Calculated properties

W2RuPt [Pmmm] was studied in LAK (remark: doubtful: it includes the strain energy of another functional's geometry), where its formation energy from the elements equals -0.06 eV/atom. MgYCu2 [Fm-3m] was studied in WC, where its electronic DOS in a window of about ±0.2 eV centered on the Fermi energy equals 0.794 states/eV per atom and its average band velocity magnitude at EF equals 4.484 10⁵ m/s.